First-principles data

CoCp2 adsorbed on bare Ta(110), coverage 0.81 per nm², reacted: split into CoC10H9 (on Ta) and H (on Ta), 3 Co-C and 2 C-H bonds opened and 1 Co-H bond formed by r2SCAN+rVV10 (remark: this method missed its lab check; other products may be lower) => E_ads for reactive adsorption from the gas phase (negative if exothermic) -5.83 eV
ClF3 adsorbed on bare In0.5Ga0.5As(110), coverage 0.69 per nm², reacted: split into Cl (on As and In), F (on Ga), F (on In) and F (on Ga and In), 3 Cl-F bonds opened by r2SCAN+rVV10 (remark: this method missed its lab check; the alloy is an ordered stand-in; other products may be lower) => E_ads for reactive adsorption from the gas phase (negative if exothermic) -9.07 eV